Simulation summary

With HSE06, we obtain for a P vacancy near the interface of HfO2 on InP(001) with In surface termination (2.0 Å into the InP from interface 2, the lower cation-terminated (001) face of InP against HfO2, at a site bonded to 4 In) (remark: one site in one model; one charge is only metastable; includes a wider rearrangement of the stack; this method missed its lab check; includes rebonding) a position of the vertical -2 → -1 level above the top of the valence band of InP of 1.37 eV, an ionic relaxation energy in charge state -1 after a vertical transition from charge state -2 of 0.45 eV and a total mass-weighted displacement, -1/-2 of 17.1 amu^½ Å.
With HSE06, we obtain for an O vacancy near the Al2O3/In-terminated InP(001) interface (0.1 Å into the amorphous Al2O3 from interface 1, the upper cation-terminated (001) face of InP against Al2O3, at a site bonded to 1 Al + 2 In) (remark: one site in one model; a metastable level; includes a wider rearrangement of the stack; not converged with the cell's size; this method missed its lab check; includes rebonding) a position of the vertical +1 → 0 level above the top of the valence band of InP of 1.17 eV, an ionic relaxation energy in charge state 0 after a vertical transition from charge state +1 of 0.96 eV and a total mass-weighted displacement, +1/0 of 11.5 amu^½ Å.